DFT results

formula & method & length of the new titanium–oxygen bond in the first reaction product [Å] & Mayer bond order of the new Ti-O bond in the first product & Hirshfeld charge of Ti in the first product [e] & length of the new hydrogen–chlorine bond in the second reaction product [Å] & second-product Mayer bond order for the newly created H–Cl bond \\
\hline
gas-phase formation of Ti(CH$_{3}$O)(CH$_{3}$)Cl$_{2}$ and HCl from Ti(CH$_{3}$)Cl$_{3}$ and CH$_{3}$OH by protonolysis & ωB97X-D3(BJ) & 1.73 & 1.11 & 0.51 & 1.28 & 0.99 \\